Q: What does RPBE + harmonic transition-state theory on rescaled r2SCAN geometries and vibrations give for a single C atom inserted into amorphous Ru72B28 (avg. over cells, w/o tunneling) (remark: not checked against measurements; a site's energy may be too low, if the glass itself settled; a most stable site has a host atom moved to another place, and a lower one may have been missed; for H in metallic glasses such barriers are mostly above the measured ones; a learned potential made the glass; may be off by several orders of magnitude)?
A: The common logarithm of the diffusion coefficient D (m² s⁻¹) at 25 °C is -32.9, the common logarithm of the diffusion coefficient D (m² s⁻¹) at 100 °C is -27.6 and the common logarithm of the diffusion coefficient D (m² s⁻¹) at 400 °C is -18.2.

Q: What does DFT-r2SCAN give for Ta impurity in Ni2Si (Pnma) (rich limits from the elemental reference phases or the onset of spontaneous vacancy formation, neglecting secondary compound phases) (remark: not checked against measurements; the whole cell distorts, so it may depend on the cell's size; this route is in doubt)?
A: The equilibrium E_a for interstitial diffusion from the ground-state site, Ni-rich is 5.57 eV and the equilibrium E_a for interstitial diffusion from the ground-state site, Si-rich is 5.27 eV.